r2SCAN predicts that InLaBa (P4/nmm) has a Fermi-level density of states of 0.51 per eV per atom.